Computed values

Within r2SCAN meta-GGA, a neutral vacant W site (site 1 of 3) in W₅Mo₃ (#123) (32 atoms/cell) is found to have a density of states within about 0.4 eV of the Fermi level of 0.545 states/eV per atom.